Simulation summary

According to HSE06, ordered In₀.₅Al₀.₅As₀.₂₅Sb₀.₇₅ (space group P4̄m2) (on the lattice of In2Al2PSb3) has a calculated band-gap energy of 1.10 eV.

At the HSE06+BSE level, Mg₂CdO₃ (space group Cmcm) (on the lattice of Mg2ZnO3) shows a 589 nm refractive index with excitonic contributions included of 1.917.

According to PBEsol+DMFT, TiCuGaAl (space group Pmmm) (on the lattice of HfCuGaAl) has a maximum long-time d-shell magnetic moment in the paramagnetic phase of 0.204 μB, an instantaneous d-shell moment (maximum over sites) of 1.666 μB and a quasiparticle mass enhancement 1/Z of 1.168.

According to LDA, BaHBrCl (space group Pm) has an atomic volume of 24.7 Å³/atom.